Formula & Symmetry & System & Method & Calculated smallest direct gap [eV] \\
\hline
monoclinic K2TlInO4 & P2/m & - & GW (G₀W₀@HSE06) & 3.216 \\
monoclinic Zr2S3Se & Pm & - & HSE06+D3(BJ) & 0.773 \\
triclinic In2AlGaSe6 & P1 & pressurized to 2 GPa & GGA-PBEsol & 0.940 \\
GaCl3 & P-1 & at 1.5 GPa & rVV10 & 3.230 \\
In2SeS & Cm & -2% uniaxial strain along [010] & DD-r2SCANH & 2.341 \\
Ba3In2As3P & C2 & at 3 GPa & r²SCAN & 1.302 \\
LaGeN2F & Cmcm & - & DD-RSH-CAM & 3.351 \\
monoclinic Rb2CaCd2Te4 & C2/m & at the lattice parameters of Cs2CaCd2Te4 & HSE & 2.179 \\